{"compound": "cubic lutetium stannate", "space_group": "No. 227", "method": "G0W0@r2SCAN (with r2SCAN's spin-orbit coupling added)", "smallest direct bandgap in single-shot GW (G₀W₀) with spin–orbit effects [eV]": 4.98, "calculated direct QP gap minus fundamental QP gap (G_0W_0, SOC included) [eV]": 0.00}
{"compound": "orthorhombic La3InSe6", "space_group": "No. 36", "method": "DD-r2SCANH with spin-orbit coupling", "calculated electronic band gap [eV]": 2.83}
{"compound": "rhombohedral Cu6Mg3As4S12", "space_group": "No. 146", "method": "HSE06", "calculated minimum direct band gap [eV]": 2.00, "density ρ [g/cm^3]": 3.75, "energy relative to competing phases [meV per atom]": 23}
{"compound": "orthorhombic Be2Al3As3Te2(1 0 0)", "space_group": "No. 44", "method": "r2SCAN", "NH3 adsorption energy ΔE_ads in the molecular state from r2SCAN [eV]": -1.64}